First-principles data

Formula & Symmetry & Theory & Volume [Å³ per atom] \\
\hline
Li2SrThO4 & Pmc21 & DFT (r2SCAN) & 14.5 \\